| compound | symmetry | case | method | result |
|---|---|---|---|---|
| Sc3SiS2 | Immm | - | HSE12+SOC | V/N 18.5 Å^3/atom |
| orthorhombic CsAuHgTe2 | Cmme | - | HSE06 hybrid DFT | enthalpy of formation -0.58 eV per atom |
| orthorhombic HfSiC2 | Pmc21 | - | PET-MAD-S 1.6 (machine-learned potential) | V/N 12.7 Å^3/atom |
| tetragonal TaWCo8Cu2 | P-4m2 | superlattice with a 1 + 1 repeat | PET-OMat-S (machine-learned potential) | enthalpy of formation 0.02 eV per atom |